Ga₂InSe₃ (C2/m), cell parameters taken from InGa₂Te₃; HSE06+D3(BJ); theoretical band gap: 1.34 eV
RhNaBr₆ (R3̄); SevenNet-l3i5 (machine-learned potential); bulk modulus: 12 GPa